hexagonal LuHBr2 [P6_3/mmc] was studied in PET-OMAD-S+D3(BJ) (machine-learned potential), where its compression modulus equals 36 GPa.
tetragonal Sr2Cu2AlGaN2 [P4mm] ((1,1) superlattice) was studied in HSE12s, where its calculated electronic band gap equals 0.00 eV.
Sn2Bi2Te3Se3 [Pm] (1 + 1 superlattice) was studied in HSE06, where its density of electronic states g(E) within roughly 0.4 eV on either side of the Fermi level equals 0.318 states/eV per atom.
monoclinic Y2Co4SiGe [C2/m] ((2,2) superlattice) was studied in SevenNet-0 (machine-learned potential), where its G_Hill equals 47.89 GPa, its aggregate Young's modulus Y (VRH) equals 128.5 GPa, its ν_H equals 0.341, its v_L (polycrystal) equals 5.440 km s⁻¹, its polycrystalline shear wave velocity equals 2.670 km s⁻¹ and its θ_D from the mean sound velocity equals 355.1 K.